DFT results

crystal, space group, system, theory, atomic volume [Å3/atom]
MgAu₂ZnAl, "P3m1, #156", -, PBEsol, 17.8
CdSiPAs, "I2₁2₁2₁, #24", -, r²SCAN+D3(BJ), 22.2
InBNP, "P3m1, #156", at 7.5 GPa, PBEsol0, 12.9
CdAs₂ (cadmium diarsenide), "I4₁22, #98", -, r2SCAN, 25.4
Sr2BaPbS4, P2/m, -, LDA, 27.2
Nb₂C (niobium subcarbide), "P-3m1, #164", +2.4% biaxial strain in the (10-10) plane, PBEsol, 14.1
SrCa2TeO6, R-3, -, HSE06, 14.3
NiAs-type magnesium selenide, -, +1% biaxial strain in the (0001) plane, WC, 20.7
ordered TaW₁.₅Mo₀.₅, "Amm2, #38", -, PBEsol, 16.2
Cs₂SnCl₄Br₂, "I4/mmm, #139", -, TM, 31.5
Pd₅Al, "P4/mmm, #123", -, LDA, 14.0
Ta₃Se₂, "I4/mmm, #139", -, r²SCAN+rVV10, 19.6
Ti₅Ir₃, "P4/mmm, #123", -, r2SCAN, 15.1
In₂GaAlP₄, "I-4, #82", -, r²SCAN+SOC, 22.9
AlBNP, "Pmm2, #25", -2% biaxial strain in the (010) plane, PBEsol, 10.9
Mg₂Hf₂As₃P, "Pm, #6", -, PBEsol, 19.6